DFT results

compound; symmetry; theory; result
GaMo3C2; Pmc21; r2SCAN; "density 8.44 g/cm^3; formation energy ΔEcp relative to the most competing phases 122 meV per atom; atomisation energy per atom 5.87 eV atom⁻¹; Fermi-level density of states 0.39 per eV per atom"
Mn2BaOSe2; P4/mmm; r2SCAN; "density 5.59 g/cm^3; atomisation energy per atom 4.44 eV atom⁻¹"
MoCo3N4; R3m; r2SCAN; "density 7.34 g/cm^3; formation energy ΔEcp relative to the most competing phases 144 meV per atom; atomisation energy per atom 4.91 eV atom⁻¹; Fermi-level density of states 0.19 per eV per atom"
GeSb4Te6S; P-3m1; rev-vdW-DF2; "density 6.16 g/cm^3; formation energy ΔEcp relative to the most competing phases 8 meV per atom"
HfNiCu2O6; R3; r²SCAN+U; "density 7.42 g/cm^3; formation energy ΔEcp relative to the most competing phases 151 meV per atom"
Zr3O; Cccm; r2SCAN; "density 6.72 g/cm^3; atomisation energy per atom 6.49 eV atom⁻¹; Fermi-level density of states 0.579 per eV per atom"
Hf3SiC2; P63/mmc; r2SCAN; "density 11.20 g/cm^3; formation energy ΔEcp relative to the most competing phases 58 meV per atom; atomisation energy per atom 7.45 eV atom⁻¹; Fermi-level density of states 0.27 per eV per atom"
InRu2Sb5; Cc; r²SCAN+rVV10; "density 8.30 g/cm^3; formation energy ΔEcp relative to the most competing phases 112 meV per atom; atomisation energy per atom 3.91 eV atom⁻¹"